1. aqueous cleavage of the Si-O bond of Si(OH)2-O in the ring Si(OH)2O(Si(OH)2O) (a cluster model of strained SiO2) by HF with H3O⁺, 3 further explicit waters, etchant at 1 mol/L, its parts already together, an alternative to the lowest path found, associative path: LC-ωPBE-D3(BJ)/SMD//B3LYP-D4 (remark: this method missed its lab check) ΔG‡(25 °C, largest rise from reactants or any earlier minimum) 39.8 kJ mol⁻¹
2. HBr-induced splitting of Ge(OH)3-OGe(OH)3 (GeO2 model cluster) at its Ge–O bond under aqueous conditions, 3 further explicit waters, etchant at 1 mol/L, its parts already together, associative path: r2SCAN-D4/SMD//B3LYP-D4 (remark: this method missed its lab check) ΔG‡(25 °C, largest rise from reactants or any earlier minimum) 40.0 kJ mol⁻¹, lg(k/s⁻¹) per bond from Eyring theory at 25 °C and c(preassociated etchant) = 1 mol/L 5.8
3. the aqueous cleavage of the Si-O bond of Si(OSiH3)2(CH3)-OSiH3 (a cluster model of a low-k organosilicate) by acetic acid, 3 further explicit waters, etchant at 1 mol/L, direct path with no adduct: r2SCAN-D4/SMD//B3LYP-D4 (remark: this method missed its lab check) ΔG‡(25 °C, largest rise from reactants or any earlier minimum) 85.8 kJ mol⁻¹, log10 of the Eyring rate constant per bond (s⁻¹) at 25 °C and 1 M etchant -2.2
4. breaking of the In-As bond in a cluster model of InAs, InCl2(H2O)-AsH2, on reaction with OH⁻ in the aqueous phase, 3 further explicit waters, etchant at 1 mol/L, hydrolysis: LC-ωPBE-D3(BJ)/SMD//B3LYP-D4 (remark: this method missed its lab check; the metal has fewer neighbors than in many solids, so may react far more easily than its film; the metal may hold too few waters; ωB97M-V's barriers on metals are below measured ones) ΔG‡(25 °C, largest rise from reactants or any earlier minimum) 103.1 kJ mol⁻¹, log10 of the Eyring rate constant per bond (s⁻¹) at 25 °C and 1 M etchant -5.3
5. the aqueous cleavage of the Si-O bond of SiF3-OSiH3 (a cluster model of SiO2) by water (helped by HF), 3 further explicit waters, etchant at 1 mol/L, associative path: ωB97M-V/C-PCM//B3LYP-D4 (remark: this method missed its lab check) maximum Gibbs energy rise from the reactants or any on- or off-path minimum to a later transition state at 25 °C 54.0 kJ mol⁻¹, log10 of the Eyring rate constant per bond (s⁻¹) at 25 °C and 1 M etchant 3.3
6. aqueous cleavage of the Si-Si bond of SiH3-SiH3 (a cluster model of silicon) by HF with HCl, 3 further explicit waters, etchant at 1 mol/L, its parts already together, direct path with no adduct: ωB97M-V/C-PCM//B3LYP-D4 (remark: this method missed its lab check) ΔG‡(25 °C, largest rise from reactants or any earlier minimum) 121.9 kJ mol⁻¹, lg(k/s⁻¹) per bond from Eyring theory at 25 °C and c(preassociated etchant) = 1 mol/L -8.6
7. H2PO4⁻-induced splitting of the Si–N bond of the water-solvated silicon nitride cluster SiF3-N(SiH3)2, 3 further explicit waters, etchant at 1 mol/L, associative path: ωB97M-V/C-PCM//B3LYP-D4 (remark: this method missed its lab check; another path, with a much lower barrier, may be taken instead; ωB97M-V's Si-N barriers are far below those from measured etch rates) ΔG‡(25 °C, largest rise from reactants or any earlier minimum) 41.9 kJ mol⁻¹, log10 of the Eyring rate constant per bond (s⁻¹) at 25 °C and 1 M etchant 5.4
8. H2F3⁻ attack on SiH(SiH3)2-H (a cluster representing silicon) with Si–H cleavage in water, 3 further explicit waters, etchant at 1 mol/L, associative path: r2SCAN-D4/SMD//B3LYP-D4 (remark: this method missed its lab check) ΔG‡(25 °C, largest rise from reactants or any earlier minimum) 65.3 kJ mol⁻¹, log10 of the Eyring rate constant per bond (s⁻¹) at 25 °C and 1 M etchant 1.4
9. attack of HF2⁻, accompanied by NH4⁺, that cleaves the W–O bond of WO2(OH)-OWO2OH (a molecular model of WO3) in water, 3 further explicit waters, etchant at 1 mol/L, its parts already together, an alternative to the lowest path found, a path on which the metal first binds the new group: PBE0-D3(BJ)/SMD//B3LYP-D4 (remark: this method missed its lab check; the metal has fewer neighbors than in many solids, so may react far more easily than its film; the metal may hold too few waters; ωB97M-V's barriers on metals are below measured ones; forms with a further bridge, which can be much lower, were left out) ΔG‡(25 °C, largest rise from reactants or any earlier minimum) 49.5 kJ mol⁻¹
10. the aqueous cleavage of the Si-F bond of Si(SiH3)3-F (a cluster model of silicon after a halogen's etch) by HO2⁻ (keeping its O-O bond), 3 further explicit waters, etchant at 1 mol/L, associative path: LC-ωPBE-D3(BJ)/SMD//B3LYP-D4 (remark: this method missed its lab check) maximum Gibbs energy rise from the reactants or any on- or off-path minimum to a later transition state at 25 °C 46.4 kJ mol⁻¹, log10 of the Eyring rate constant per bond (s⁻¹) at 25 °C and 1 M etchant 4.7
11. oxidation of the Si–Ge linkage in the SiGe model compound SiH(GeH3)F–GeH3 with AcOOH in H2O, 3 further explicit waters, etchant at 1 mol/L, multistep oxidation: r2SCAN-D4/SMD//B3LYP-D4 (remark: this method missed its lab check; ωB97M-V's barriers for Ge and SiGe are far above those from measured etch rates) ΔG‡(25 °C, largest rise from reactants or any earlier minimum) 30.8 kJ mol⁻¹, log10 of the Eyring rate constant per bond (s⁻¹) at 25 °C and 1 M etchant 7.4
12. the aqueous cleavage of the Si-Sn bond of SiH2(OH)-SnH3 (a cluster model of SiGeSn) by HF2⁻, 3 further explicit waters, etchant at 1 mol/L, direct path with no adduct: r2SCAN-D4/SMD//B3LYP-D4 (remark: this method missed its lab check) ΔG‡(25 °C, largest rise from reactants or any earlier minimum) 46.6 kJ mol⁻¹, log10 of the Eyring rate constant per bond (s⁻¹) at 25 °C and 1 M etchant 4.6
13. aqueous cleavage of the Si-O bond of SiF2-O in the ring SiF2O(SiH2O) (a cluster model of strained SiO2) by F⁻, 3 further explicit waters, etchant at 1 mol/L, associative path: PBE0-D3(BJ)/SMD//B3LYP-D4 (remark: this method missed its lab check; rough, as its top isn't a saddle) ΔG‡(25 °C, largest rise from reactants or any earlier minimum) 39.9 kJ mol⁻¹, log10 of the Eyring rate constant per bond (s⁻¹) at 25 °C and 1 M etchant 5.8
14. aqueous cleavage of the Si-H bond of Si(SiH3)(CH3)(OH)-H (a cluster model of silicon with carbon) by F⁻, 3 further explicit waters, etchant at 1 mol/L, associative path: ωB97M-V/SMD//B3LYP-D4 (remark: this method missed its lab check) ΔG‡(25 °C, largest rise from reactants or any earlier minimum) 82.7 kJ mol⁻¹, log10 of the Eyring rate constant per bond (s⁻¹) at 25 °C and 1 M etchant -1.7, Eyring log(k_2/M⁻¹ s⁻¹) per bond at 25 °C and infinite dilution -1.7
15. aqueous oxidation of the Si-Si bond of Si(SiH3)(OH)2-SiH3 (a cluster model of silicon) by peracetic acid with HF, 3 further explicit waters, etchant at 1 mol/L, its parts already together, multistep oxidation: r2SCAN-D4/SMD//B3LYP-D4 (remark: this method missed its lab check) ΔG‡(25 °C, largest rise from reactants or any earlier minimum) 56.8 kJ mol⁻¹, lg(k/s⁻¹) per bond from Eyring theory at 25 °C and c(preassociated etchant) = 1 mol/L 2.8
16. Si–O bond-breaking reaction of water with SiF3-OSiH3 (a cluster mimicking SiO2) promoted by H2PO4⁻(aq), 3 further explicit waters, etchant at 1 mol/L, an alternative to the lowest path found, associative path: PBE0-D3(BJ)/SMD//B3LYP-D4 (remark: this method missed its lab check) ΔG‡(25 °C, largest rise from reactants or any earlier minimum) 51.8 kJ mol⁻¹
17. H3PO4-mediated Ge–O cleavage of Ge(OH)2F-OSiH3 in water (cluster model for the oxide of SiGe), 3 further explicit waters, etchant at 1 mol/L, an alternative to the lowest path found, associative path: PBE0-D3(BJ)/SMD//B3LYP-D4 (remark: this method missed its lab check) ΔG‡(25 °C, largest rise from reactants or any earlier minimum) 47.8 kJ mol⁻¹
18. the aqueous cleavage of the Si-Cl bond of Si(OSiH3)3-Cl (a cluster model of SiO2 with leftover Cl) by acid hydrolysis with H3O⁺, 3 further explicit waters, etchant at 1 mol/L, associative path: ωB97M-V/SMD//B3LYP-D4 (remark: this method missed its lab check; probably too high, as the hydronium must stay beside the bond) ΔG‡(25 °C, largest rise from reactants or any earlier minimum) 78.8 kJ mol⁻¹, log10 of the Eyring rate constant per bond (s⁻¹) at 25 °C and 1 M etchant -1.0, Eyring log(k_2/M⁻¹ s⁻¹) per bond at 25 °C and infinite dilution -1.0
19. the aqueous cleavage of the Si-O bond of Si(OSiH3)2(OH)-OSiH3 (a cluster model of SiO2) by HF with H3PO4, 3 further explicit waters, etchant at 1 mol/L, its parts already together, associative path: PBE0-D3(BJ)/SMD//B3LYP-D4 (remark: this method missed its lab check) ΔG‡(25 °C, largest rise from reactants or any earlier minimum) 66.0 kJ mol⁻¹, lg(k/s⁻¹) per bond from Eyring theory at 25 °C and c(preassociated etchant) = 1 mol/L 1.2
20. acid hydrolysis of the Si–N bond in the silicon nitride cluster model SiF3-N(SiH3)2 by H3O⁺ in aqueous solution, 3 further explicit waters, etchant at 1 mol/L, associative path: ωB97M-V/C-PCM//B3LYP-D4 (remark: this method missed its lab check; ωB97M-V's Si-N barriers are far below those from measured etch rates) ΔG‡(25 °C, largest rise from reactants or any earlier minimum) 87.1 kJ mol⁻¹, log10 of the Eyring rate constant per bond (s⁻¹) at 25 °C and 1 M etchant -2.5
21. OH⁻-induced Si–C bond scission in SiF3–CH3 (low-k OSG cluster model) in aqueous solution, 2 further explicit waters, etchant at 1 mol/L, associative path: r2SCAN-D4/SMD//B3LYP-D4 (remark: this method missed its lab check) ΔG‡(25 °C, largest rise from reactants or any earlier minimum) 127.9 kJ mol⁻¹, log10 of the Eyring rate constant per bond (s⁻¹) at 25 °C and 1 M etchant -9.6
22. F⁻-mediated splitting of GeH2(OH)-SnH3 (GeSn model cluster) at its Ge–Sn bond under aqueous conditions, 3 further explicit waters, etchant at 1 mol/L, direct path with no adduct: PBE0-D3(BJ)/SMD//B3LYP-D4 (remark: this method missed its lab check) ΔG‡(25 °C, largest rise from reactants or any earlier minimum) 129.8 kJ mol⁻¹, log10 of the Eyring rate constant per bond (s⁻¹) at 25 °C and 1 M etchant -9.9
23. the aqueous cleavage of the Si-O bond of Si(OH)3-OH by HF with HCl, 3 further explicit waters, etchant at 1 mol/L, its parts already together, associative path: ωB97M-V/C-PCM//B3LYP-D4 (remark: this method missed its lab check) ΔG‡(25 °C, largest rise from reactants or any earlier minimum) 60.8 kJ mol⁻¹, lg(k/s⁻¹) per bond from Eyring theory at 25 °C and c(preassociated etchant) = 1 mol/L 2.1
24. H2PO4⁻-induced splitting of the Si–N bond of the water-solvated silicon nitride cluster Si(OH)3-NH2, 3 further explicit waters, etchant at 1 mol/L, associative path: LC-ωPBE-D3(BJ)/SMD//B3LYP-D4 (remark: this method missed its lab check; ωB97M-V's Si-N barriers are far below those from measured etch rates) ΔG‡(25 °C, largest rise from reactants or any earlier minimum) 33.6 kJ mol⁻¹, log10 of the Eyring rate constant per bond (s⁻¹) at 25 °C and 1 M etchant 6.9